Calculated properties

Rb2K6Au2O in P-31m
functional: r2SCAN
average atomic basin volume of rubidium from Bader analysis: 91.3 Å^3
average atomic basin volume of potassium from Bader analysis: 29.9 Å^3
average atomic basin volume of gold from Bader analysis: 64.1 Å^3
average atomic basin volume of oxygen from Bader analysis: 23.6 Å^3

V$_4$W$_2$Al$_3$ in P$\bar{1}$
functional: r2SCAN
average atomic basin volume of vanadium from Bader analysis: 12.7 Å^3
average atomic basin volume of tungsten from Bader analysis: 20.7 Å^3
average atomic basin volume of aluminum from Bader analysis: 12.7 Å^3

Ca$_3$YSb$_2$ in Immm
functional: r²SCAN+rVV10
average atomic basin volume of calcium from Bader analysis: 16.3 Å^3
average atomic basin volume of yttrium from Bader analysis: 29.9 Å^3
average atomic basin volume of antimony from Bader analysis: 52.6 Å^3

RbZnMnCl5 in C2/c
functional: r²SCAN+U+rVV10
average atomic basin volume of rubidium from Bader analysis: 27.2 Å^3
average atomic basin volume of zinc from Bader analysis: 12.6 Å^3
average atomic basin volume of manganese from Bader analysis: 11.6 Å^3
average atomic basin volume of chlorine from Bader analysis: 31.8 Å^3

CaLaSi$_2$ in Pmc2$_1$
functional: r2SCAN
average atomic basin volume of calcium from Bader analysis: 15.1 Å^3
average atomic basin volume of lanthanum from Bader analysis: 25.8 Å^3
average atomic basin volume of silicon from Bader analysis: 29.1 Å^3

BaPt$_6$Al$_{12}$ in R$\bar{3}$m
functional: r2SCAN
average atomic basin volume of barium from Bader analysis: 26.3 Å^3
average atomic basin volume of platinum from Bader analysis: 34.1 Å^3
average atomic basin volume of aluminum from Bader analysis: 8.3 Å^3

Sc$_2$HfRu$_3$Si$_3$ in Amm2
functional: r2SCAN
average atomic basin volume of scandium from Bader analysis: 9.9 Å^3
average atomic basin volume of hafnium from Bader analysis: 12.8 Å^3
average atomic basin volume of ruthenium from Bader analysis: 19.2 Å^3
average atomic basin volume of silicon from Bader analysis: 16.1 Å^3

AgGaAl in P3m1
functional: r2SCAN
average atomic basin volume of silver from Bader analysis: 19.7 Å^3
average atomic basin volume of gallium from Bader analysis: 18.2 Å^3
average atomic basin volume of aluminum from Bader analysis: 12.2 Å^3

CoRh2Ir2 in Immm
functional: r2SCAN
average atomic basin volume of cobalt from Bader analysis: 9.6 Å^3
average atomic basin volume of rhodium from Bader analysis: 13.3 Å^3
average atomic basin volume of iridium from Bader analysis: 15.4 Å^3

C$_9$H$_6$OS in Pc
functional: r²SCAN+rVV10
average atomic basin volume of carbon from Bader analysis: 10.4 Å^3
average atomic basin volume of hydrogen from Bader analysis: 6.4 Å^3
average atomic basin volume of oxygen from Bader analysis: 18.4 Å^3
average atomic basin volume of sulfur from Bader analysis: 24.9 Å^3

SrCaCr(PO$_4$)$_2$ in P$\bar{1}$
functional: r²SCAN+U
average atomic basin volume of strontium from Bader analysis: 17.1 Å^3
average atomic basin volume of calcium from Bader analysis: 11.8 Å^3
average atomic basin volume of chromium from Bader analysis: 10.9 Å^3
average atomic basin volume of phosphorus from Bader analysis: 2.8 Å^3
average atomic basin volume of oxygen from Bader analysis: 14.9 Å^3

La$_2$MgAu$_4$Sn$_3$ in P$\bar{4}$m2
functional: r2SCAN
average atomic basin volume of lanthanum from Bader analysis: 24.3 Å^3
average atomic basin volume of magnesium from Bader analysis: 6.9 Å^3
average atomic basin volume of gold from Bader analysis: 28.6 Å^3
average atomic basin volume of tin from Bader analysis: 23.0 Å^3

Cs$_2$LiAgCl$_4$ in P4mm
functional: r²SCAN+rVV10
average atomic basin volume of cesium from Bader analysis: 37.5 Å^3
average atomic basin volume of lithium from Bader analysis: 3.8 Å^3
average atomic basin volume of silver from Bader analysis: 20.1 Å^3
average atomic basin volume of chlorine from Bader analysis: 32.9 Å^3

AcBeBrF$_4$ in C2/m
functional: r2SCAN
average atomic basin volume of beryllium from Bader analysis: 1.3 Å^3
average atomic basin volume of actinium from Bader analysis: 22.6 Å^3
average atomic basin volume of bromine from Bader analysis: 38.1 Å^3
average atomic basin volume of fluorine from Bader analysis: 15.9 Å^3

C14H15N3OS in P21
functional: r²SCAN+rVV10
average atomic basin volume of carbon from Bader analysis: 9.7 Å^3
average atomic basin volume of hydrogen from Bader analysis: 6.1 Å^3
average atomic basin volume of oxygen from Bader analysis: 17.7 Å^3
average atomic basin volume of nitrogen from Bader analysis: 12.2 Å^3
average atomic basin volume of sulfur from Bader analysis: 24.9 Å^3

LiAc$_3$Fe$_2$O$_9$ in P$\bar{3}$m1
functional: r²SCAN+U
average atomic basin volume of lithium from Bader analysis: 2.7 Å^3
average atomic basin volume of iron from Bader analysis: 6.6 Å^3
average atomic basin volume of actinium from Bader analysis: 19.7 Å^3
average atomic basin volume of oxygen from Bader analysis: 11.9 Å^3

Hf$_2$ZrIn$_3$ in Cmmm
functional: r2SCAN
average atomic basin volume of hafnium from Bader analysis: 18.8 Å^3
average atomic basin volume of zirconium from Bader analysis: 18.0 Å^3
average atomic basin volume of indium from Bader analysis: 24.6 Å^3

Sc$_4$TaRu$_5$ in P4/mmm
functional: r2SCAN
average atomic basin volume of scandium from Bader analysis: 10.0 Å^3
average atomic basin volume of tantalum from Bader analysis: 13.2 Å^3
average atomic basin volume of ruthenium from Bader analysis: 21.7 Å^3

Rh$_2$Te$_3$ in R$\bar{3}$c
functional: r2SCAN
average atomic basin volume of rhodium from Bader analysis: 18.1 Å^3
average atomic basin volume of tellurium from Bader analysis: 26.6 Å^3

C$_{13}$H$_{16}$O$_3$ in P2$_1$
functional: r²SCAN+rVV10
average atomic basin volume of carbon from Bader analysis: 8.0 Å^3
average atomic basin volume of hydrogen from Bader analysis: 6.6 Å^3
average atomic basin volume of oxygen from Bader analysis: 18.0 Å^3

Ti$_5$CuZn$_2$ in I4/mmm
functional: r2SCAN
average atomic basin volume of titanium from Bader analysis: 13.3 Å^3
average atomic basin volume of copper from Bader analysis: 21.2 Å^3
average atomic basin volume of zinc from Bader analysis: 18.4 Å^3

FrKPo$_4$ in P4/mmm
functional: r²SCAN+rVV10
average atomic basin volume of francium from Bader analysis: 45.8 Å^3
average atomic basin volume of potassium from Bader analysis: 23.6 Å^3
average atomic basin volume of polonium from Bader analysis: 46.9 Å^3

YZrNi$_8$B$_2$ in P6/mmm
functional: r2SCAN
average atomic basin volume of yttrium from Bader analysis: 14.1 Å^3
average atomic basin volume of zirconium from Bader analysis: 13.2 Å^3
average atomic basin volume of nickel from Bader analysis: 12.5 Å^3
average atomic basin volume of boron from Bader analysis: 7.5 Å^3

Mg$_6$PdCu in I4/mmm
functional: r2SCAN
average atomic basin volume of magnesium from Bader analysis: 13.4 Å^3
average atomic basin volume of palladium from Bader analysis: 40.2 Å^3
average atomic basin volume of copper from Bader analysis: 29.6 Å^3

Y6Ni2Sb in Immm
functional: r2SCAN
average atomic basin volume of yttrium from Bader analysis: 22.0 Å^3
average atomic basin volume of nickel from Bader analysis: 28.0 Å^3
average atomic basin volume of antimony from Bader analysis: 44.9 Å^3

SrMg$_3$I$_8$ in R$\bar{3}$m
functional: r²SCAN+rVV10
average atomic basin volume of strontium from Bader analysis: 19.1 Å^3
average atomic basin volume of magnesium from Bader analysis: 6.8 Å^3
average atomic basin volume of iodine from Bader analysis: 50.5 Å^3

Cs$_3$Nd$_2$ErS$_6$ in C2/m
functional: r²SCAN+rVV10
average atomic basin volume of cesium from Bader analysis: 35.8 Å^3
average atomic basin volume of neodymium from Bader analysis: 19.3 Å^3
average atomic basin volume of erbium from Bader analysis: 15.2 Å^3
average atomic basin volume of sulfur from Bader analysis: 32.9 Å^3

LaCo$_4$B$_4$ in P4$_2$/n
functional: r2SCAN
average atomic basin volume of lanthanum from Bader analysis: 18.1 Å^3
average atomic basin volume of cobalt from Bader analysis: 10.6 Å^3
average atomic basin volume of boron from Bader analysis: 8.6 Å^3

C15H17N3OS in P-1
functional: r²SCAN+rVV10
average atomic basin volume of carbon from Bader analysis: 9.3 Å^3
average atomic basin volume of hydrogen from Bader analysis: 6.7 Å^3
average atomic basin volume of oxygen from Bader analysis: 15.0 Å^3
average atomic basin volume of nitrogen from Bader analysis: 13.5 Å^3
average atomic basin volume of sulfur from Bader analysis: 25.9 Å^3

SrAg4Zn2 in I4/mmm
functional: r2SCAN
average atomic basin volume of strontium from Bader analysis: 17.7 Å^3
average atomic basin volume of silver from Bader analysis: 21.2 Å^3
average atomic basin volume of zinc from Bader analysis: 16.0 Å^3

Cs$_2$NaNbF$_6$ in Fm$\bar{3}$m
functional: r2SCAN
average atomic basin volume of cesium from Bader analysis: 31.5 Å^3
average atomic basin volume of sodium from Bader analysis: 8.3 Å^3
average atomic basin volume of niobium from Bader analysis: 12.5 Å^3
average atomic basin volume of fluorine from Bader analysis: 15.2 Å^3

Er5Rh4Ge10 in P4/mbm
functional: r2SCAN
average atomic basin volume of erbium from Bader analysis: 15.9 Å^3
average atomic basin volume of rhodium from Bader analysis: 19.8 Å^3
average atomic basin volume of germanium from Bader analysis: 19.6 Å^3